Task: estimate the r2SCAN meta-GGA result for substitutional V on the Nb site in amorphous Ni$_{60}$Nb$_{40}$ (avg. over sites) (remark: this method missed its lab check; a learned potential made the glass; only 2 sites gave a value; sites were chosen for an easy hop of the host's atom).
Answer: vacancy-hop activation energy relative to Nb self-diffusion (migration barrier difference minus binding energy) 0.10 eV

Task: estimate the r2SCAN meta-GGA result for substitutional Ga on the Nb site in amorphous NbN (avg. over sites) (remark: not checked against measurements; a learned potential made the glass; some hops end in hardly any well; some hops differ from the host atom's; only 2 sites gave a value; sites were chosen for an easy hop of the host's atom).
Answer: vacancy-hop activation energy relative to Nb self-diffusion (migration barrier difference minus binding energy) -1.17 eV

Task: estimate the r2SCAN meta-GGA result for substitutional Ir on the Nb site in amorphous NbN (avg. over sites) (remark: not checked against measurements; a learned potential made the glass; some hops end in hardly any well; some hops don't start from their lowest state; sites were chosen for an easy hop of the host's atom).
Answer: vacancy-hop activation energy relative to Nb self-diffusion (migration barrier difference minus binding energy) 0.54 eV